Calculated properties

Hf$_{4}$C$_{2}$TeSe (R3m), 1/1 SL
functional: MACE-MPA-0 (machine-learned potential)
bulk modulus K: 167 GPa

ZnCdSe$_{2}$ (R3m), 1/1 SL
functional: DFT-PBEsol
bulk modulus K: 57 GPa

Ti$_{6}$AlSn (P$\bar{6}$m2), 1/1 SL
functional: PET-MAD-S 1.6 (machine-learned potential)
bulk modulus K: 109 GPa

IrSnPb (P4/mmm), 2/2 SL
functional: PET-OMAD-S (machine-learned potential)
bulk modulus K: 102 GPa

Ag2ScAlO4 (P2/m), 1 + 1 superlattice
functional: MACE-MPA-0 (machine-learned potential)
bulk modulus K: 142 GPa

Cu3KCsRbP2 (R3m), 1/1 SL
functional: DFT-PBEsol
bulk modulus K: 26 GPa

Ga$_{2}$AlInSe$_{2}$S$_{2}$ (P3m1), 1/1 SL
functional: SevenNet-0+D3(BJ) (machine-learned potential)
bulk modulus K: 27 GPa

TaCdZnN3 (No. 8), 1/1 SL
functional: PET-OMAD-S (machine-learned potential)
bulk modulus K: 135 GPa

Ni3Pd3Cd2 (P-6m2), 1 + 1 superlattice
functional: MACE-MPA-0 (machine-learned potential)
bulk modulus K: 112 GPa

ZrTaCo (Fmmm)
functional: EAM (force field)
bulk modulus K: 156 GPa

Zr$_{3}$Cu$_{2}$In (P4/mmm)
functional: PET-MAD-S 1.6 (machine-learned potential)
bulk modulus K: 99 GPa

Ca$_{2}$SnPbAsP (P4mm), 1/1 SL
functional: DFT-HSE06
bulk modulus K: 45 GPa